Relaxed structures from a DFT study of the etch step (*Ge)2(*GeH)Si(OH) + HF(g) → (*Ge)(*GeH)SiF(OH) + *GeH (HF breaking the Si-Ge back bond) on Si0.5Ge0.5(100), with OH on each dimer's Si and H on its Ge, on alternate sides of the row

They can include metastable forms, forms that only their symmetry keeps from distorting, and reference structures, such as a clean host or a free molecule. Many lattices were held, and may come from another functional. Learned potentials proposed many of the starting structures, and made any amorphous part.

A slab (1 F, 28 Ge, 25 H, 4 O and 28 Si atoms), relaxed in r2SCAN+rVV10 with the first 32 atoms held:
86
Lattice="11.0667 0 0 0 11.0667 0 0 0 25" pbc="T T F"
H 3.598 0.842 6.015
H 9.121 0.841 6.005
H 4.704 1.916 6.021
H 10.257 1.954 6.036
H 0.807 3.582 6.037
H 6.372 3.599 6.016
H 1.93 4.685 6.029
H 7.483 4.721 6.046
H 9.133 6.326 6.044
H 3.584 6.371 6
H 4.724 7.489 6.036
H 10.237 7.505 6.044
H 0.831 9.102 6.049
H 6.342 9.119 6.042
H 1.928 10.234 6.016
H 7.467 10.225 6.018
Ge 2.767 0 6.959
Ge 8.3 0 6.959
Si 0 2.767 6.959
Ge 5.533 2.767 6.959
Ge 2.767 5.533 6.959
Si 8.3 5.533 6.959
Si 0 8.3 6.959
Si 5.533 8.3 6.959
Si 1.383 1.383 8.343
Ge 6.917 1.383 8.343
Si 4.15 4.15 8.343
Ge 9.683 4.15 8.343
Si 1.383 6.917 8.343
Si 6.917 6.917 8.343
Ge 4.15 9.683 8.343
Ge 9.683 9.683 8.343
Si 2.709 2.808 9.672
Si 0.049 5.514 9.706
Ge 5.565 5.517 9.721
Ge 2.752 8.279 9.74
Si 8.256 8.289 9.69
Si 5.546 11.049 9.719
Ge 11.06 0.066 9.768
Ge 8.332 2.747 9.802
Ge 4.102 1.388 10.984
Ge 9.652 6.88 11.006
Si 1.353 4.126 11.139
Si 6.956 4.166 11.111
Si 1.393 9.716 11.051
Ge 4.191 6.913 11.182
Ge 6.905 9.655 11.163
Si 9.72 1.428 11.262
Ge 11.038 8.336 12.344
Ge 5.513 2.772 12.379
Si 8.301 5.54 12.449
Si 2.759 11.054 12.368
Si 0.03 2.805 12.649
Ge 2.78 5.473 12.554
Si 5.524 8.295 12.631
Ge 8.344 11.042 12.618
Si 1.441 1.279 13.833
Ge 1.4 7.037 13.785
Si 4.056 9.737 13.835
Ge 6.78 1.351 13.895
Si 6.941 6.839 13.868
Si 9.778 9.602 13.917
Ge 4.195 4.072 13.979
Ge 9.599 4.233 14.03
H 0.386 6.143 14.52
Si 4.976 0.387 15.114
Ge 7.671 3.213 15.132
Ge 2.252 8.858 15.141
Si 0.488 10.586 15.094
Ge 3.253 2.143 15.154
Si 6.029 5.049 15.154
Ge 8.642 7.926 15.186
Si 9.784 5.894 15.852
H 8.049 8.512 16.488
H 2.825 2.471 16.607
H 8.023 2.801 16.592
H 2.659 8.458 16.574
O 5.358 10.906 16.632
O -0.001 11.023 16.62
O 5.654 5.474 16.706
F 0.062 5.928 16.736
O 8.648 5.467 17.001
H 0.65 0.42 17.156
H 5.925 0.403 17.167
H 6.439 5.742 17.203
H 8.848 4.685 17.529

A slab (1 F, 28 Ge, 25 H, 4 O and 28 Si atoms), relaxed in r2SCAN+rVV10 with the first 32 atoms held:
86
Lattice="11.0667 0 0 0 11.0667 0 0 0 25" pbc="T T F"
H 3.598 0.842 6.015
H 9.121 0.841 6.005
H 4.704 1.916 6.021
H 10.257 1.954 6.036
H 0.807 3.582 6.037
H 6.372 3.599 6.016
H 1.93 4.685 6.029
H 7.483 4.721 6.046
H 9.133 6.326 6.044
H 3.584 6.371 6
H 4.724 7.489 6.036
H 10.237 7.505 6.044
H 0.831 9.102 6.049
H 6.342 9.119 6.042
H 1.928 10.234 6.016
H 7.467 10.225 6.018
Ge 2.767 0 6.959
Ge 8.3 0 6.959
Si 0 2.767 6.959
Ge 5.533 2.767 6.959
Ge 2.767 5.533 6.959
Si 8.3 5.533 6.959
Si 0 8.3 6.959
Si 5.533 8.3 6.959
Si 1.383 1.383 8.343
Ge 6.917 1.383 8.343
Si 4.15 4.15 8.343
Ge 9.683 4.15 8.343
Si 1.383 6.917 8.343
Si 6.917 6.917 8.343
Ge 4.15 9.683 8.343
Ge 9.683 9.683 8.343
Si 2.719 2.811 9.674
Si 0.047 5.517 9.705
Ge 5.544 5.526 9.727
Ge 2.756 8.276 9.747
Si 8.255 8.302 9.692
Si 5.548 11.048 9.716
Ge 0.002 0.043 9.765
Ge 8.337 2.736 9.794
Ge 4.111 1.382 10.986
Ge 9.662 6.902 11.001
Si 1.357 4.13 11.131
Si 6.946 4.16 11.078
Si 1.399 9.7 11.068
Si 9.721 1.394 11.238
Ge 4.173 6.915 11.222
Ge 6.907 9.672 11.173
Ge 5.537 2.764 12.371
Si 8.29 5.534 12.389
Ge 11.053 8.327 12.385
Si 2.77 11.051 12.37
Si 0.033 2.766 12.584
Ge 2.72 5.498 12.603
Si 5.543 8.308 12.645
Ge 8.345 11.057 12.65
Si 1.446 1.285 13.82
Si 4.084 9.761 13.844
Ge 4.192 4.062 13.931
Ge 9.655 4.238 13.892
Si 6.993 6.851 13.858
Ge 1.304 6.989 13.934
Si 9.768 9.602 13.943
Ge 6.832 1.431 13.953
Si 5.001 0.426 15.127
Ge 3.257 2.16 15.149
Si 6.021 5.081 15.079
Ge 2.262 8.885 15.138
Si 0.489 10.604 15.093
Ge 7.766 3.338 15.181
Si 10.585 6.036 15.186
Ge 8.817 7.754 15.163
H 2.827 2.506 16.597
H 8.132 3.008 16.649
O 5.414 5.54 16.6
H 8.368 8.131 16.595
H 2.665 8.543 16.589
O 5.366 10.926 16.645
O 0.002 11.054 16.615
O 10.998 5.627 16.728
F 2.861 5.572 16.774
H 3.822 5.588 16.767
H 0.881 5.587 16.91
H 0.616 0.526 17.124
H 5.947 6.152 17.12
H 5.906 0.429 17.2

A slab (1 F, 28 Ge, 25 H, 4 O and 28 Si atoms), relaxed in r2SCAN+rVV10 with the first 32 atoms held:
86
Lattice="11.0667 0 0 0 11.0667 0 0 0 25" pbc="T T F"
H 3.598 0.842 6.015
H 9.121 0.841 6.005
H 4.704 1.916 6.021
H 10.257 1.954 6.036
H 0.807 3.582 6.037
H 6.372 3.599 6.016
H 1.93 4.685 6.029
H 7.483 4.721 6.046
H 9.133 6.326 6.044
H 3.584 6.371 6
H 4.724 7.489 6.036
H 10.237 7.505 6.044
H 0.831 9.102 6.049
H 6.342 9.119 6.042
H 1.928 10.234 6.016
H 7.467 10.225 6.018
Ge 2.767 0 6.959
Ge 8.3 0 6.959
Si 0 2.767 6.959
Ge 5.533 2.767 6.959
Ge 2.767 5.533 6.959
Si 8.3 5.533 6.959
Si 0 8.3 6.959
Si 5.533 8.3 6.959
Si 1.383 1.383 8.343
Ge 6.917 1.383 8.343
Si 4.15 4.15 8.343
Ge 9.683 4.15 8.343
Si 1.383 6.917 8.343
Si 6.917 6.917 8.343
Ge 4.15 9.683 8.343
Ge 9.683 9.683 8.343
Si 2.721 2.81 9.674
Si 0.053 5.512 9.705
Ge 5.54 5.527 9.73
Ge 2.753 8.278 9.745
Si 8.258 8.3 9.687
Si 5.544 11.053 9.72
Ge 0.001 0.045 9.767
Ge 8.334 2.741 9.792
Ge 4.11 1.393 10.999
Ge 9.663 6.895 10.992
Si 1.365 4.124 11.136
Si 6.942 4.159 11.081
Si 1.398 9.7 11.069
Si 9.722 1.404 11.236
Ge 4.159 6.914 11.222
Ge 6.909 9.671 11.164
Ge 5.533 2.776 12.394
Si 8.293 5.532 12.382
Ge 11.056 8.313 12.376
Si 2.766 11.054 12.376
Ge 8.342 0.001 12.634
Si 0.035 2.77 12.592
Ge 2.722 5.487 12.619
Si 5.543 8.303 12.624
Si 1.451 1.295 13.843
Si 6.979 6.842 13.83
Si 4.1 9.759 13.829
Ge 9.651 4.237 13.897
Ge 1.282 6.963 13.946
Si 9.762 9.606 13.912
Ge 6.838 1.43 13.956
Ge 4.211 4.085 13.976
Si 0.521 10.553 15.043
Si 5.007 0.42 15.127
Si 6.047 5.103 15.134
Ge 8.772 7.79 15.121
Ge 2.293 8.851 15.106
Ge 3.27 2.162 15.163
Ge 7.769 3.335 15.178
Si 10.515 6.065 15.188
H 8.307 8.165 16.547
H 2.836 2.482 16.616
H 8.162 2.987 16.635
H 2.673 8.552 16.572
O 5.356 10.913 16.645
O 5.58 5.557 16.658
O 10.845 5.635 16.747
O 0.068 10.857 16.655
H 0.616 0.422 17.136
H 6.135 6.201 17.11
H 5.792 0.455 17.249
H 11.007 6.392 17.327
H 10.991 9.408 17.377
F 10.942 8.493 17.657

A slab (1 F, 28 Ge, 25 H, 4 O and 28 Si atoms), relaxed in r2SCAN+rVV10 with the first 32 atoms held:
86
Lattice="11.0667 0 0 0 11.0667 0 0 0 25" pbc="T T F"
H 3.598 0.842 6.015
H 9.121 0.841 6.005
H 4.704 1.916 6.021
H 10.257 1.954 6.036
H 0.807 3.582 6.037
H 6.372 3.599 6.016
H 1.93 4.685 6.029
H 7.483 4.721 6.046
H 9.133 6.326 6.044
H 3.584 6.371 6
H 4.724 7.489 6.036
H 10.237 7.505 6.044
H 0.831 9.102 6.049
H 6.342 9.119 6.042
H 1.928 10.234 6.016
H 7.467 10.225 6.018
Ge 2.767 0 6.959
Ge 8.3 0 6.959
Si 0 2.767 6.959
Ge 5.533 2.767 6.959
Ge 2.767 5.533 6.959
Si 8.3 5.533 6.959
Si 0 8.3 6.959
Si 5.533 8.3 6.959
Si 1.383 1.383 8.343
Ge 6.917 1.383 8.343
Si 4.15 4.15 8.343
Ge 9.683 4.15 8.343
Si 1.383 6.917 8.343
Si 6.917 6.917 8.343
Ge 4.15 9.683 8.343
Ge 9.683 9.683 8.343
Si 2.723 2.81 9.674
Si 0.052 5.515 9.705
Ge 5.535 5.529 9.728
Ge 2.754 8.278 9.747
Si 8.256 8.303 9.688
Si 5.546 11.052 9.719
Ge 0.003 0.039 9.767
Ge 8.334 2.738 9.792
Ge 4.112 1.388 10.998
Ge 9.668 6.907 10.994
Si 1.368 4.129 11.132
Si 6.936 4.158 11.072
Si 1.398 9.695 11.075
Si 9.718 1.394 11.231
Ge 4.161 6.916 11.227
Ge 6.905 9.668 11.168
Ge 5.534 2.775 12.391
Si 8.279 5.545 12.361
Ge 11.057 8.317 12.397
Si 2.767 11.053 12.375
Si 0.043 2.758 12.569
Ge 2.721 5.494 12.623
Si 5.535 8.31 12.64
Ge 8.348 11.05 12.639
Si 1.447 1.287 13.829
Ge 9.658 4.244 13.835
Si 6.991 6.854 13.84
Si 4.076 9.757 13.849
Ge 6.822 1.4 13.95
Si 9.783 9.619 13.941
Ge 4.21 4.084 13.972
Ge 1.292 6.971 13.968
Si 4.979 0.425 15.141
Ge 7.759 3.343 15.097
Si 6.039 5.118 15.128
Ge 8.796 7.788 15.137
Si 0.506 10.607 15.12
Ge 3.25 2.173 15.158
Si 10.514 6.044 15.177
Ge 2.26 8.876 15.153
H 2.818 2.509 16.606
H 8.186 3.008 16.584
H 8.347 8.139 16.576
H 2.678 8.539 16.6
O 5.608 5.542 16.669
O 5.329 10.918 16.656
O 0.15 11.034 16.674
H 9.72 2.858 16.754
O 10.774 5.638 16.755
H 0.063 0.912 16.859
F 10.648 2.758 16.94
H 0.021 4.742 16.934
H 6.114 6.246 17.086
H 5.558 0.495 17.332

A slab (1 F, 28 Ge, 25 H, 4 O and 28 Si atoms), relaxed in r2SCAN+rVV10 with the first 32 atoms held:
86
Lattice="11.0667 0 0 0 11.0667 0 0 0 25" pbc="T T F"
H 3.598 0.842 6.015
H 9.121 0.841 6.005
H 4.704 1.916 6.021
H 10.257 1.954 6.036
H 0.807 3.582 6.037
H 6.372 3.599 6.016
H 1.93 4.685 6.029
H 7.483 4.721 6.046
H 9.133 6.326 6.044
H 3.584 6.371 6
H 4.724 7.489 6.036
H 10.237 7.505 6.044
H 0.831 9.102 6.049
H 6.342 9.119 6.042
H 1.928 10.234 6.016
H 7.467 10.225 6.018
Ge 2.767 0 6.959
Ge 8.3 0 6.959
Si 0 2.767 6.959
Ge 5.533 2.767 6.959
Ge 2.767 5.533 6.959
Si 8.3 5.533 6.959
Si 0 8.3 6.959
Si 5.533 8.3 6.959
Si 1.383 1.383 8.343
Ge 6.917 1.383 8.343
Si 4.15 4.15 8.343
Ge 9.683 4.15 8.343
Si 1.383 6.917 8.343
Si 6.917 6.917 8.343
Ge 4.15 9.683 8.343
Ge 9.683 9.683 8.343
Si 2.719 2.811 9.674
Si 0.047 5.518 9.704
Ge 5.544 5.526 9.727
Ge 2.756 8.277 9.746
Si 8.255 8.302 9.691
Si 5.547 11.049 9.716
Ge 0.001 0.043 9.766
Ge 8.336 2.737 9.794
Ge 4.112 1.385 10.988
Ge 9.663 6.904 11.001
Si 1.356 4.129 11.13
Si 6.947 4.161 11.079
Si 1.399 9.7 11.068
Si 9.719 1.395 11.239
Ge 4.171 6.915 11.221
Ge 6.907 9.672 11.172
Ge 5.538 2.766 12.374
Si 8.294 5.534 12.389
Ge 11.054 8.328 12.386
Si 2.77 11.052 12.37
Si 0.033 2.765 12.585
Ge 2.719 5.497 12.601
Si 5.543 8.307 12.642
Ge 8.344 11.056 12.65
Si 1.445 1.282 13.82
Si 4.086 9.76 13.843
Ge 4.19 4.063 13.933
Ge 9.657 4.238 13.895
Si 6.993 6.85 13.854
Ge 1.305 6.987 13.934
Si 9.768 9.601 13.944
Ge 6.832 1.431 13.953
Si 5.001 0.425 15.127
Ge 3.255 2.158 15.147
Si 6.02 5.083 15.078
Ge 2.265 8.883 15.137
Si 0.489 10.6 15.095
Ge 7.766 3.338 15.179
Si 10.584 6.04 15.188
Ge 8.816 7.753 15.159
H 2.824 2.504 16.594
H 8.131 3.007 16.647
O 5.421 5.551 16.597
H 8.37 8.128 16.593
H 2.67 8.542 16.587
O 5.364 10.927 16.646
O 0.004 11.046 16.618
O 10.997 5.642 16.732
F 2.868 5.563 16.834
H 3.827 5.587 16.797
H 0.88 5.596 16.915
H 0.613 0.525 17.125
H 5.952 6.176 17.104
H 5.891 0.438 17.207

A slab (1 F, 28 Ge, 25 H, 4 O and 28 Si atoms), relaxed in r2SCAN+rVV10 with the first 32 atoms held:
86
Lattice="11.0667 0 0 0 11.0667 0 0 0 25" pbc="T T F"
H 3.598 0.842 6.015
H 9.121 0.841 6.005
H 4.704 1.916 6.021
H 10.257 1.954 6.036
H 0.807 3.582 6.037
H 6.372 3.599 6.016
H 1.93 4.685 6.029
H 7.483 4.721 6.046
H 9.133 6.326 6.044
H 3.584 6.371 6
H 4.724 7.489 6.036
H 10.237 7.505 6.044
H 0.831 9.102 6.049
H 6.342 9.119 6.042
H 1.928 10.234 6.016
H 7.467 10.225 6.018
Ge 2.767 0 6.959
Ge 8.3 0 6.959
Si 0 2.767 6.959
Ge 5.533 2.767 6.959
Ge 2.767 5.533 6.959
Si 8.3 5.533 6.959
Si 0 8.3 6.959
Si 5.533 8.3 6.959
Si 1.383 1.383 8.343
Ge 6.917 1.383 8.343
Si 4.15 4.15 8.343
Ge 9.683 4.15 8.343
Si 1.383 6.917 8.343
Si 6.917 6.917 8.343
Ge 4.15 9.683 8.343
Ge 9.683 9.683 8.343
Si 2.723 2.821 9.675
Si 0.057 5.514 9.705
Ge 5.515 5.541 9.736
Si 8.266 8.302 9.688
Si 5.544 11.053 9.718
Ge 0.015 0.013 9.756
Ge 8.327 2.749 9.784
Ge 2.75 8.277 9.757
Ge 4.113 1.401 10.99
Ge 9.686 6.911 10.997
Si 1.365 4.136 11.145
Si 6.928 4.176 11.066
Si 1.398 9.681 11.104
Si 9.72 1.372 11.175
Ge 6.91 9.667 11.158
Ge 4.128 6.913 11.266
Si 8.294 5.551 12.349
Si 2.777 0 12.371
Ge 5.527 2.799 12.384
Ge 11.051 8.301 12.446
Si 0.047 2.7 12.51
Ge 8.339 0.022 12.605
Si 5.559 8.3 12.631
Ge 2.676 5.495 12.709
Ge 9.613 4.121 13.727
Si 1.469 1.31 13.835
Si 7.011 6.84 13.84
Si 4.153 9.808 13.806
Ge 6.857 1.466 13.935
Si 9.771 9.681 13.908
Ge 4.225 4.091 13.997
Ge 1.272 7.028 14.107
H 10.568 5.071 14.467
Si 5.048 0.452 15.115
Si 6.078 5.102 15.142
Ge 2.348 8.978 15.101
Si 0.521 10.635 15.092
Ge 3.282 2.17 15.175
Ge 7.812 3.346 15.169
Ge 8.647 7.986 15.178
Si 10.675 6.894 15.906
H 7.994 8.556 16.465
O 0.128 0.021 16.636
H 2.847 2.495 16.62
H 8.257 2.983 16.604
H 2.774 8.691 16.567
O 5.437 10.916 16.612
F 10.557 5.53 16.747
O 5.615 5.557 16.669
O 0.044 8.024 17.048
H 6.183 6.185 17.126
H 5.918 0.435 17.204
H 10.916 10.334 17.173
H 0.906 7.908 17.466

A slab (1 F, 28 Ge, 25 H, 4 O and 28 Si atoms), relaxed in r2SCAN+rVV10 with the first 32 atoms held:
86
Lattice="11.0667 0 0 0 11.0667 0 0 0 25" pbc="T T F"
H 3.598 0.842 6.015
H 9.121 0.841 6.005
H 4.704 1.916 6.021
H 10.257 1.954 6.036
H 0.807 3.582 6.037
H 6.372 3.599 6.016
H 1.93 4.685 6.029
H 7.483 4.721 6.046
H 9.133 6.326 6.044
H 3.584 6.371 6
H 4.724 7.489 6.036
H 10.237 7.505 6.044
H 0.831 9.102 6.049
H 6.342 9.119 6.042
H 1.928 10.234 6.016
H 7.467 10.225 6.018
Ge 2.767 0 6.959
Ge 8.3 0 6.959
Si 0 2.767 6.959
Ge 5.533 2.767 6.959
Ge 2.767 5.533 6.959
Si 8.3 5.533 6.959
Si 0 8.3 6.959
Si 5.533 8.3 6.959
Si 1.383 1.383 8.343
Ge 6.917 1.383 8.343
Si 4.15 4.15 8.343
Ge 9.683 4.15 8.343
Si 1.383 6.917 8.343
Si 6.917 6.917 8.343
Ge 4.15 9.683 8.343
Ge 9.683 9.683 8.343
Si 2.722 2.823 9.674
Si 0.056 5.515 9.706
Ge 5.515 5.54 9.739
Si 8.268 8.301 9.688
Si 5.547 11.052 9.718
Ge 0.014 0.012 9.756
Ge 8.325 2.751 9.784
Ge 2.75 8.276 9.756
Ge 4.115 1.404 10.985
Ge 9.685 6.91 11
Si 1.365 4.138 11.145
Si 6.929 4.176 11.072
Si 1.394 9.676 11.102
Si 9.716 1.37 11.172
Ge 6.913 9.665 11.159
Ge 4.124 6.911 11.267
Ge 5.524 2.8 12.389
Si 8.294 5.553 12.358
Si 2.78 11.065 12.358
Si 0.039 2.702 12.502
Ge 11.053 8.296 12.452
Ge 8.338 0.024 12.609
Si 5.562 8.295 12.629
Ge 2.666 5.502 12.716
Ge 9.618 4.123 13.732
Si 1.468 1.311 13.816
Si 4.151 9.806 13.792
Ge 6.849 1.46 13.942
Si 7.011 6.842 13.853
Si 9.758 9.668 13.91
Ge 4.232 4.108 14
Ge 1.247 7.019 14.131
H 10.582 5.051 14.483
Si 0.535 10.606 15.048
Si 5.032 0.447 15.114
Ge 2.367 8.955 15.095
Ge 3.28 2.174 15.154
Ge 7.823 3.328 15.175
Si 6.109 5.085 15.165
Ge 8.639 7.984 15.204
Si 10.679 6.935 15.98
H 7.968 8.599 16.456
H 2.831 2.475 16.607
H 8.263 2.974 16.612
H 2.789 8.718 16.563
O 0.052 10.876 16.634
O 5.381 10.92 16.623
O 5.833 5.47 16.752
F 10.561 5.54 16.753
H 5.293 6.245 16.937
H 11.06 8.886 17.125
H 0.659 0.312 17.189
H 5.847 0.439 17.227
O 0.124 7.926 17.178

A slab (1 F, 28 Ge, 25 H, 4 O and 28 Si atoms), relaxed in r2SCAN+rVV10 with the first 32 atoms held:
86
Lattice="11.0667 0 0 0 11.0667 0 0 0 25" pbc="T T F"
H 3.598 0.842 6.015
H 9.121 0.841 6.005
H 4.704 1.916 6.021
H 10.257 1.954 6.036
H 0.807 3.582 6.037
H 6.372 3.599 6.016
H 1.93 4.685 6.029
H 7.483 4.721 6.046
H 9.133 6.326 6.044
H 3.584 6.371 6
H 4.724 7.489 6.036
H 10.237 7.505 6.044
H 0.831 9.102 6.049
H 6.342 9.119 6.042
H 1.928 10.234 6.016
H 7.467 10.225 6.018
Ge 2.767 0 6.959
Ge 8.3 0 6.959
Si 0 2.767 6.959
Ge 5.533 2.767 6.959
Ge 2.767 5.533 6.959
Si 8.3 5.533 6.959
Si 0 8.3 6.959
Si 5.533 8.3 6.959
Si 1.383 1.383 8.343
Ge 6.917 1.383 8.343
Si 4.15 4.15 8.343
Ge 9.683 4.15 8.343
Si 1.383 6.917 8.343
Si 6.917 6.917 8.343
Ge 4.15 9.683 8.343
Ge 9.683 9.683 8.343
Si 2.722 2.823 9.674
Si 0.057 5.514 9.706
Ge 5.515 5.54 9.739
Si 8.267 8.301 9.687
Si 5.546 11.052 9.718
Ge 0.014 0.011 9.755
Ge 8.326 2.751 9.784
Ge 2.751 8.276 9.757
Ge 4.116 1.405 10.985
Ge 9.686 6.91 10.998
Si 1.367 4.137 11.146
Si 6.93 4.177 11.072
Si 1.396 9.677 11.102
Si 9.717 1.37 11.17
Ge 6.912 9.664 11.159
Ge 4.125 6.912 11.268
Si 2.778 0.001 12.36
Ge 5.527 2.799 12.387
Si 8.294 5.555 12.358
Ge 11.056 8.294 12.449
Si 0.042 2.698 12.502
Ge 8.338 0.024 12.604
Si 5.562 8.296 12.632
Ge 2.669 5.502 12.717
Ge 9.622 4.124 13.726
Si 1.471 1.312 13.826
Si 4.15 9.808 13.795
Ge 6.847 1.456 13.94
Si 7.017 6.846 13.858
Si 9.765 9.675 13.903
Ge 4.237 4.107 13.999
Ge 1.245 7.015 14.132
H 10.588 5.051 14.475
Si 5.024 0.455 15.119
Ge 2.372 8.944 15.101
Si 0.552 10.594 15.056
Ge 3.278 2.184 15.161
Ge 7.827 3.327 15.166
Si 6.113 5.086 15.164
Ge 8.649 7.994 15.202
Si 10.681 6.931 15.987
H 7.974 8.612 16.452
H 2.839 2.492 16.611
H 8.271 2.97 16.604
H 2.787 8.712 16.569
O 5.373 10.929 16.628
F 10.528 5.529 16.742
O 0.227 10.808 16.689
O 5.839 5.461 16.754
H 10.587 0.351 16.926
H 5.289 6.226 16.946
O 0.139 7.889 17.202
H 0.095 8.857 17.154
H 5.542 0.503 17.325

A slab (1 F, 28 Ge, 25 H, 4 O and 28 Si atoms), relaxed in r2SCAN+rVV10 with the first 32 atoms held:
86
Lattice="11.0667 0 0 0 11.0667 0 0 0 25" pbc="T T F"
H 3.598 0.842 6.015
H 9.121 0.841 6.006
H 4.704 1.916 6.021
H 10.257 1.954 6.036
H 0.807 3.582 6.037
H 6.372 3.599 6.017
H 1.93 4.685 6.029
H 7.483 4.721 6.046
H 9.133 6.326 6.044
H 3.584 6.371 6
H 4.724 7.488 6.036
H 10.237 7.505 6.044
H 0.831 9.102 6.049
H 6.342 9.119 6.042
H 1.928 10.234 6.017
H 7.467 10.225 6.018
Ge 2.767 0 6.959
Ge 8.3 0 6.959
Si 0 2.767 6.959
Ge 5.533 2.767 6.959
Ge 2.767 5.533 6.959
Si 8.3 5.533 6.959
Si 0 8.3 6.959
Si 5.533 8.3 6.959
Si 1.383 1.383 8.343
Ge 6.917 1.383 8.343
Si 4.15 4.15 8.343
Ge 9.683 4.15 8.343
Si 1.383 6.917 8.343
Si 6.917 6.917 8.343
Ge 4.15 9.683 8.343
Ge 9.683 9.683 8.343
Si 2.722 2.822 9.675
Si 0.056 5.515 9.706
Ge 5.514 5.54 9.739
Si 8.268 8.301 9.689
Si 5.546 11.052 9.718
Ge 0.015 0.01 9.757
Ge 8.325 2.75 9.784
Ge 2.749 8.276 9.757
Ge 4.114 1.402 10.987
Ge 9.684 6.91 11.001
Si 1.365 4.136 11.146
Si 6.928 4.175 11.072
Si 1.394 9.675 11.106
Si 9.717 1.37 11.173
Ge 6.912 9.665 11.16
Ge 4.121 6.909 11.268
Ge 5.524 2.797 12.389
Si 8.296 5.549 12.358
Si 2.78 11.063 12.363
Si 0.04 2.701 12.505
Ge 11.052 8.294 12.457
Ge 8.335 0.026 12.608
Si 5.558 8.297 12.629
Ge 2.662 5.502 12.72
Ge 9.62 4.122 13.735
Si 1.467 1.31 13.82
Si 7.009 6.841 13.844
Si 4.15 9.804 13.8
Ge 6.851 1.463 13.944
Si 9.758 9.674 13.91
Ge 4.224 4.1 13.996
Ge 1.251 7.021 14.137
H 10.582 5.058 14.481
Si 5.036 0.447 15.117
Ge 2.367 8.956 15.108
Si 0.534 10.606 15.055
Ge 3.28 2.17 15.159
Ge 7.813 3.345 15.17
Si 6.079 5.1 15.15
Ge 8.639 7.983 15.192
Si 10.676 6.933 15.978
H 7.963 8.586 16.452
H 2.832 2.478 16.61
H 8.255 2.981 16.606
H 2.781 8.719 16.575
O 0.05 10.876 16.64
O 5.389 10.928 16.629
O 5.612 5.538 16.677
F 10.533 5.542 16.755
H 11.059 8.883 17.126
H 0.662 0.304 17.196
H 5.872 0.447 17.219
H 6.194 6.126 17.168
O 0.103 7.921 17.186
